Computed values

beta-silicon carbide, B$_{Si}$-B$_{Si}$ pair, 3C polytype, charge -1, Cs symmetry, local vibrational mode: the 2nd highest of 4, mostly of atoms other than the defect's B and B, in a phonon gap
functional: HSE06 at r²SCAN's lattice
remark: its lab check passed, but had no case like this
harmonic wavenumber ν̃: 719 cm-1

InSb (F-43m) with Be on 1.56% of the In sites (2.3×10²⁰ cm⁻³), periodic array of neutral dopants, at the undoped r2SCAN+rVV10 lattice, no spin-orbit coupling
functional: DFT-r2SCAN
remark: not checked against measurements
valence band maximum minus Fermi energy for the pristine crystal with an equal number of holes in the rigid-band picture: 0.128 eV
rigid-band density of states at the Fermi level of the undoped host at the same hole concentration: 2.7e+21 per eV per cm³

the aqueous oxidation of the Si-C bond of Si(OSiH3)(OH)2-CH3 (a cluster model of a low-k organosilicate) by HO2⁻, 3 further explicit waters, etchant at 1 mol/L, multistep oxidation
functional: ωB97M-V/SMD//B3LYP-D4
remark: this method missed its lab check
electronic energy ΔE of the prereaction complex referenced to the free reactants: -74.0 kJ/mol
ΔE$_{elec}$ of TS1 (Si-O formation) vs. separated reactants: -31.8 kJ/mol
E$_{elec}$ rel. to isolated reactants (INT, adduct): -52.9 kJ/mol
E$_{el}$(product complex) − E$_{el}$(separated reactants): -410.8 kJ/mol

gaseous Mo(OH), name: hydroxomolybdenum
functional: G0W0@ωB97X-D3(BJ)//ωB97X-D3(BJ)
remark: not checked against measurements
binding energy of the occupied level numbered 7 from the HOMO, degenerate sets counted once: 11.8 eV
binding energy of the occupied level numbered 8 from the HOMO, degenerate sets counted once: 15.6 eV
binding energy of the occupied level numbered 9 from the HOMO, degenerate sets counted once: 29.2 eV

HfZrO4 (space group Pc), vacancy of O next to a vacancy of O, on the O site with 2 Hf + 2 Zr neighbours at a mean 2.19 Å and the O site with 2 Hf + 2 Zr neighbours at a mean 2.19 Å, net spin 1 μB at charge +1 and 0 μB at charge 0, in a metastable form at charge +1
functional: DFT-HSE06
generalized coordinate change ΔQ, charge states +1/0: 2.72 amu^½ Å
peak atomic displacement for the +1/0 charge-state pair: 0.14 angstrom

amorphous multicomponent oxide with In, Ga and Zn cations in a mole ratio of 2:1:2, Zn atom (bonded to 4 O at 1.94 to 2.09 Å), melt-quench model no. 5, without defects
functional: DFT-r2SCAN
remark: such values missed their lab check; a learned potential made the glass
⁶⁷Zn quadrupolar coupling constant C_Q: 19.2 MHz
asymmetry parameter of the nuclear quadrupole interaction: 0.44

the aqueous cleavage of the Ge-Ge bond of GeH2(GeH3)-GeH3 (a cluster model of germanium) by OH⁻, 6 further explicit waters, etchant at 1 mol/L, direct path with no adduct
functional: LC-ωPBE-D3(BJ)/SMD//B3LYP-D4
remark: this method missed its lab check; the change with temperature is unreliable; ωB97M-V's barriers for Ge and SiGe are far above those from measured etch rates
log10 of the per-bond transition state theory rate in s⁻¹ at 80 °C in 1 M etchant: -5.9

beta-gallium oxide (space group C2/m), Li$_{Ga}$-V$_{O}$ pair, charge -1, spin 1/2, on the O site with 3 Ga at a mean 1.91 Å and the Ga site with 6 O at a mean 2.00 Å, about C1 symmetry, nucleus: Ga with 3 O at 1.85 to 1.90 Å, with the most spin
functional: r²SCAN on HSE06 geometries
remark: this charge is never the stable one
C$_Q$(⁶⁹Ga): -11.0 MHz
local spin population from Voronoi analysis: 0.513 electrons